DFT results

formula  symmetry  system  functional  remark  result
NaScHgCd  P4mm  -  PET-OMat-S (machine-learned potential)  without LO-TO splitting  highest Γ-point phonon frequency 156 cm^-1
HfPdSi  Pnma  Ge substituting for Si, 1 in 8  GGA-PBEsol  -  unit cell dimension a 6.528 Å; b 3.860 Å; c-axis lattice parameter 7.534 Å; ⟨d⟩ from the doped site to its 9 NNs 2.667 Å; ΔV/V (per-atom volumes) 0.558 %
In6TeSSe4  Cm  -  PBE+D3(BJ)  -  calculated direct band gap 0.803 eV
ordered Hf$_{0.25}$Zr$_{0.75}$O$_2$  P1, triclinic  -  TPSS  doubtful: it includes the strain energy of another functional's geometry  mixing energy relative to HfO$_2$ and ZrO$_2$ in the Pca21 structure 0.376 meV atom⁻¹